DFT results

compound  system  theory  remark  In 3d core-level binding energy shift relative to the In average in the defect-free film [eV]
amorphous InGaZnO4 with a low mass density of 5.53 g cm⁻³  In atom (neighbours O at 2.15, 2.20, 2.23, 2.24 and 2.27 Å; H at 1.93 Å; nearest metal In at 3.15 Å; 1.93 Å from the defect) at interstitial H (charge -1; as H on metal; nearest metals In at 1.9 Å, In at 2.0 Å, In at 3.6 Å, In at 3.7 Å and In at 3.7 Å)  LAK ΔSCF on r²SCAN geometries  not checked against measurements; a learned potential made the glass; usually not the lowest form at this charge; without the cell's charged background, about 0.2 eV higher per unit of positive charge  -0.19